First-principles data

Q: What does r2SCAN give for cementite-type Pd$_{3}$P?
A: The bulk modulus K is 161 GPa.

Q: What does PBEsol give for Be2 Cr1 [P6$_{3}$/mmc, No. 194]?
A: The bulk modulus K is 119 GPa.